Calculated properties

## Ba2SrRuSe6 (space group I4/m)
mBEEF results
remark: doubtful: it includes the strain energy of another functional's geometry
formation energy: -1.2 eV/atom

## Na2LiRhH6 (space group P-3m1)
hybrid DFT (HSE06) results
formation energy: -0.5 eV/atom

## ScInS₂ (space group R3m)
DFT (LDA) results
remark: doubtful: it includes the strain energy of another functional's geometry
formation energy: -1.5 eV/atom

## Cs₂PbF₂I₄ (space group I4/mmm)
DFT (LDA) results
remark: doubtful: it includes the strain energy of another functional's geometry
formation energy: -1.7 eV/atom

## Ta₂Ru₄NiRh (space group P4/mmm)
DFT (PBEsol) results
formation energy: -0.3 eV/atom

## HfTi2C2 (space group P3m1)
DFT (PBEsol) results
formation energy: -0.7 eV/atom

## Pb₃SeTe₂ (space group P-3m1)
DFT (LDA) results
formation energy: -0.4 eV/atom

## Ni₂RhAl₅ (space group Imm2)
BEEF-vdW results
formation energy: -0.5 eV/atom

## Sr₂CoPd₃Ga₄ (space group P-4m2)
DFT (PBEsol) results
remark: doubtful: it relaxed to a cell whose proportions differ from the given one's by over 8%
formation energy: -0.6 eV/atom

## Nb₄Ru₅Cu (space group C2/m)
DFT (PBEsol) results
formation energy: -0.2 eV/atom

## SbGaS₂Se (space group Cm)
DFT (r2SCAN) results
formation energy: -0.4 eV/atom

## Ta₃Mn₅Co₃Zn (space group P3m1)
DFT (LDA) results
remark: doubtful: it includes the strain energy of another functional's geometry
formation energy: -0.2 eV/atom

## CrMnPd₆ (space group P4/mmm)
TPSS results
remark: doubtful: it includes the strain energy of another functional's geometry
formation energy: -0.1 eV/atom

## Pt4Ag3 (space group I4/mmm)
SevenNet-l3i5 (machine-learned potential) results
formation energy: 0.0 eV/atom

## Au₂Al₃Zn (space group Pn-3m)
MACE-MPA-0 (machine-learned potential) results
formation energy: -0.4 eV/atom

## CoNi₂AuIn₂ (space group P-4m2)
hybrid DFT (HSE06) results
remark: not the ground state
formation energy: -0.1 eV/atom

## beta-AgBiSe₂
RPA@r2SCAN results
formation energy: -0.3 eV/atom
measured: AgBiSe2 (P-3m1): formation enthalpy = -94.1 kJ/mol (298 K, EMF)

## CdZn3Se3Te (space group Imm2)
PET-OMAD-S (machine-learned potential) results
formation energy: -0.6 eV/atom

## Bi₂Sb₂STe₅, sheet
SevenNet-0 (machine-learned potential) results
formation energy: -0.2 eV/atom

## RbSrCl₃ (space group P4/mbm)
vdW-DF-cx results
remark: doubtful: it includes the strain energy of another functional's geometry
formation energy: -2.7 eV/atom

## C₂H₉N₅O₇ (space group P-1)
SevenNet-0 (machine-learned potential) results
remark: doubtful: it includes the strain energy of another functional's geometry
formation energy: -0.3 eV/atom

## LuSiNO₂ (space group Imma)
MACE-MPA-0 (machine-learned potential) results
formation energy: -2.4 eV/atom

## Mn₅Ga₂Ge (space group I-4m2)
hybrid DFT (HSE06) results
remark: not the ground state
formation energy: 0.0 eV/atom

## IrAsTe (space group Pmn2₁)
WC results
remark: doubtful: it includes the strain energy of another functional's geometry
formation energy: -0.4 eV/atom

## Ag2CdGeTe3S (space group P1), P1 order with 50% unlike pairs
DFT (LDA) results
remark: doubtful: it includes the strain energy of another functional's geometry
formation energy: -0.1 eV/atom

## RbAg₃I₆ (space group Cmmm)
OFR2 results
remark: doubtful: it includes the strain energy of another functional's geometry
formation energy: -0.6 eV/atom

## VTiCN (space group R3m)
optB88-vdW results
formation energy: -1.2 eV/atom

## MoReIrGe (space group F-43m)
DFT (LDA) results
formation energy: 0.2 eV/atom

## CuBaOH (space group P4/nmm)
DFT (r2SCAN) results
formation energy: -1.2 eV/atom

## Pb₂ScO₃F (space group P4/nmm)
SevenNet-l3i5 (machine-learned potential) results
formation energy: -2.2 eV/atom

## AgGaSO (space group P1), 55% unlike-species pairs, P1 ordering
DFT (PBEsol) results
remark: doubtful: a label or description may not fit the structure that was computed
formation energy: -0.8 eV/atom

## WMn₄ (space group I4/m)
DFT (PBEsol) results
formation energy: 0.1 eV/atom